Calculated properties

When gaseous TaHF⁻ (triplet, anion of: fluorohydridotantalum) is calculated with ωB97X-D3(BJ), the R_Ta–H is 1.885 angstrom, the R_Ta–F is 1.921 angstrom and the F–Ta–H angle is 150 deg. When gaseous TaH4 (name: tantalum tetrahydride) is calculated with ωB97X-D3(BJ), the distance between the central Ta atom and a coordinating H atom is 1.774 angstrom, the min ∠H-Ta-H is 106 deg and the largest angle subtended at Ta by two H atoms is 111 deg. When gaseous TaH is calculated with PBE0-D3(BJ) (remark: spin-orbit coupling is treated only roughly; a ground state's spin is unsure), the R(Ta-H), central atom-ligand is 1.738 angstrom, the q_IAO of the central Ta is 0.23 e and the net Bader charge on the Ta center is 0.45 e. When gaseous TaH(OMe)4 is calculated with PBE0-D3(BJ), the R(Ta-H), central atom-ligand is 1.778 angstrom, the shortest centre–ligand Ta–O bond length is 1.879 angstrom, the d_max(Ta-O), center to ligand is 1.901 angstrom, the q_IAO of the central Ta is 1.66 e and the net Bader charge on the Ta center is 2.83 e.